Compound & Space group & Case & Method & Remark & Result \\
\hline
Al$_{0.375}$In$_{0.625}$As/GaSb$_{0.9375}$As$_{0.0625}$, strained to InP (001) & - & - & HSE06 + SOC & - & CBO (second layer − the first layer) 0.497 eV; VBO (first layer − the second layer) -0.957 eV; calculated E$_{g}$(first layer) 1.15 eV; calculated E$_{g}$(second layer) 0.688 eV \\
hexagonal AlHf$_{6}$NiSb & P$\bar{6}$ & (10$\bar{1}$0)-oriented surface, non-spin-polarized & r²SCAN & - & surface energy γ 1.88 J/m^2 \\
Na$_{3}$Sb(0001) grown on CaCN$_{2}$(01$\bar{1}$2) & - & - & r²SCAN+rVV10 & - & ideal work of separation (W$_{sep}$) 0.393 J/m^2; d$_{min}$ (film–substrate) 2.32 Å; potential step due to the interface dipole -0.199 eV \\
Co$_{2}$Si(101) grown on BiInO$_{3}$(100) & - & - & r²SCAN+rVV10 & - & d$_{min}$ (film–substrate) 1.70 Å; potential step due to the interface dipole 0.0854 eV \\
Cu$_{3}$NbS$_{4}$(110) on a HgCdTe$_{2}$(100) [zincblende (110)] substrate & - & - & r²SCAN+rVV10 with HSE06 band edges & - & VBO (film − the substrate) -0.489 eV; CBO (film − the substrate) 1.66 eV \\
hexagonal B$_{4}$TaZr & P6/mmm & - & r²SCAN & - & calculated band gap E$_{g}$ 0.00 eV \\
orthorhombic C$_{6}$F$_{2}$LiTa$_{6}$ & Pmma & - & r²SCAN & - & volumetric mass density 11.69 g cm⁻³; E$_{compound}$ − E$_{competing}$ phases 70 meV per atom; cohesion energy 7.62 eV atom⁻¹; DOS at E$_{F}$ 0.19 per eV per atom \\
Os/AlP(001) contact & - & - & r²SCAN & - & interfacial energy per unit area (γ$_{int}$) 1.87 J/m^2 \\
Fd-3m Si(100) on I41/a SrZnF4(001) & - & - & r²SCAN+rVV10 & - & ideal work of separation (W$_{sep}$) 1.17 J/m^2; d$_{min}$ (film–substrate) 1.66 Å; potential step due to the interface dipole 0.701 eV \\
MnAs(10$\bar{1}$0) grown on As$_{2}$Te$_{3}$(001) & - & - & r²SCAN+rVV10 & this method failed a lab check: work of separation & ideal work of separation (W$_{sep}$) 0.618 J/m^2 \\
La/AlSb(001) contact & - & - & r²SCAN & - & interfacial energy per unit area (γ$_{int}$) -2.53 J/m^2 \\
Fm-3m Au(111) on F-43m ZnTe(111)A, fit 4 & - & - & r²SCAN+rVV10 & this method failed a lab check: work of separation & ideal work of separation (W$_{sep}$) 0.852 J/m^2 \\